ordered Si$_{0.5}$Ge$_{0.25}$Sn$_{0.25}$ in P3m1, No. 156 by DFT-PBE -> a 4.115 Å, unit-cell edge length c 6.805 Å, mass per unit volume 4.119 g/cm^3, average distance from each atom to its closest neighbor 2.488 Å, smallest separation between two non-hydrogen atoms 2.445 Å
(110)-oriented CdSiBi$_{2}$ surface in I-42d, No. 122, film 11.5 angstroms in thickness by DFT (r2SCAN) -> ionization energy 4.42 eV
Te3Se5 in Pm-3m by DFT-PBEsol (remark: doubtful: the cell and its end members may not have kept one structure) -> ΔE$_{mix}$ vs. Pm-3m Te and Pm-3m Se -4.824 meV per atom
(11-20)-oriented ordered Mg$_{0.5}$Zn$_{0.5}$O surface in P3m1, No. 156, film 8.2 angstroms in thickness by hybrid DFT (HSE06) -> ionization energy 6.79 eV
MnNiTe2 in P-3m1, (10-10) surface, 14.1 Å film by DFT-PBE -> magnetic moment 0.85 μB per atom
(001)-oriented Ni$_{2}$CoFe$_{2}$Mn surface in P2/m, No. 10, film 18.3 angstroms in thickness by WC -> density of states within about 0.2 eV of the Fermi energy 0.685 states/eV per atom, spin polarization near the Fermi level -41.21 %, largest on-site spin moment 3.252 μB
AlGa$_{3}$ZnMgO$_{8}$ in R3m, No. 160 by SevenNet-l3i5+D3(BJ) (machine-learned potential) -> V/N 10.3 Å3/atom
Sn3S2Se4 in C2/m by DFT (LDA) -> effective mass of electrons 0.29 m0